Within r2SCAN+SOC, Sc₄PtCu₂Ga in R3̄m (remark: doubtful: it includes the strain energy of another functional's geometry) is found to have a formation enthalpy of -0.69 eV per atom.
Within r2SCAN+D3(BJ), a sheet of TaMoS4 in Pc (1 layer) is found to have a formation enthalpy of -1.08 eV per atom.
Within r²SCAN, Ta₃TiPt₂Al₆ in P3m1 is found to have a formation enthalpy of -0.71 eV per atom.
Rh₅Cu₂ in Immm was studied in r²SCAN, where its formation enthalpy equals 0.05 eV per atom.
Within MS-PBEl, PbCdSn₂S₄ in C2/m is found to have a formation enthalpy of -0.36 eV per atom.
Ta₃Al₂C in P4₁32 was studied in BLYP (remark: doubtful: it includes the strain energy of another functional's geometry), where its formation enthalpy equals -0.43 eV per atom.
MgPd2Zn in P4/mmm was studied in r²SCAN, where its formation enthalpy equals -0.66 eV per atom.
Sn₂Ge₂RuP₄ in P1 was studied in HSE, where its formation enthalpy equals -0.22 eV per atom.
Within GGA-PBEsol, ordered Ga₂SiTe₀.₅Se₀.₅ in I4̄ is found to have a formation enthalpy of -0.15 eV per atom.
Within DFT-LDA, VMn₂Zn in P4/mmm (remark: doubtful: it includes the strain energy of another functional's geometry) is found to have a formation enthalpy of -0.05 eV per atom.
MoWVSnS₈ in Cm was studied in r2SCAN+D3(BJ), where its formation enthalpy equals -0.76 eV per atom.
Pb4SeS2 in C2/m was studied in HSE, where its formation enthalpy equals -0.34 eV per atom.
Within r²SCAN, ordered NbMo₀.₅W₀.₅PtAl₅ in Fmm2 is found to have a formation enthalpy of -0.49 eV per atom.
Ca2Au3InGa4 in P-4m2 was studied in GGA-PBEsol, where its formation enthalpy equals -0.54 eV per atom.
Ti2Co3NiAl10 in Amm2 was studied in r2SCAN+rVV10, where its formation enthalpy equals -0.50 eV per atom.
Li₄OBrCl in Cmcm was studied in PBEsol+D3, where its formation enthalpy equals -1.97 eV per atom.
Within r²SCAN, Ag2NiGaF8 in Cmmm is found to have a formation enthalpy of -2.03 eV per atom.
Within GGA-PBEsol, Ge₆TeSe₂S₃ in P1 is found to have a formation enthalpy of -0.23 eV per atom.
TiTa in P4/nmm was studied in DFT-LDA (remark: doubtful: it includes the strain energy of another functional's geometry), where its formation enthalpy equals 0.08 eV per atom.
Within SevenNet-0 (machine-learned potential), In2Al2SeS3 in Cm is found to have a formation enthalpy of -0.78 eV per atom.
ScCuSe2 in C2/m was studied in BEEF-vdW (remark: doubtful: it includes the strain energy of another functional's geometry), where its formation enthalpy equals -1.10 eV per atom.
ordered Ni₂Sn₀.₅Ge₀.₅S₄ in F4̄3m was studied in HSE, where its formation enthalpy equals -0.22 eV per atom.
Within SevenNet-0 (machine-learned potential), AgZnGaS3 in Cm is found to have a formation enthalpy of -0.59 eV per atom.
Within TM, Ru₂CoNiAl₄ in I4/mmm (remark: doubtful: it includes the strain energy of another functional's geometry) is found to have a formation enthalpy of -0.64 eV per atom.